First-principles data

Crystal & Symmetry & Case & Functional & Remark & net spin magnetic moment per cell [Bohr magnetons] & Largest on-site spin moment [Bohr magnetons] & Maximum on-site orbital magnetic moment (absolute value) [Bohr magnetons] \\
\hline
InGa$_{4}$Al$_{3}$N$_{8}$ & P3m1 & neutral missing Al atom (site 1 of 3), 48-atom host supercell & PBEsol+SOC & doubtful: the moment doesn't fit the electron count, so bands are partly filled on this k-mesh & 2.891 & 0.441 & 0.002 \\